Calculated properties

Crystal	Symmetry	Functional	Nb–neighbour distance averaged over the 8 closest atoms [angstrom]
Al6Mn3VNb2	Imm2, No. 44	HSE	2.633